| crystal | symmetry | system | theory | result |
|---|---|---|---|---|
| CuV2O6 | P-1 | +2% uniaxial strain along [001] | SCAN | net magnetization 0.11 Bohr magnetons per atom |
| Mg3Cd2HgTe6 | Cm | uniaxial [100] strain of -1.5% | vdW-DF2 | average electron effective mass 0.09 mₑ |